Calculated properties

At the r2SCAN level, perovskite barium zirconium sulfide in #62 (+2% biaxial strain in the (100) plane) (remark: doubtful) shows a one-third of the trace of the high-frequency dielectric tensor of 6.619 and a static refractive index n(0) averaged over directions of 2.573.
At the PBEsol level, a nanosheet of ordered CrI₀.₅Br₂.₅ shows a largest local magnetic moment (spin contribution) of 2.751 μ_B.
According to PBE, wurtzite BeO in P63mc (+1% biaxial strain in the (0001) plane, other dimensions held) has a strain energy per atom of 4.228 meV/atom and an average in-plane normal stress (+ tensile, − compressive) of 6.692 GPa.
According to r2SCAN, ordered InP₀.₅As₀.₂₅Sb₀.₂₅ in #115 has a calculated band gap Eg of 0.21 eV.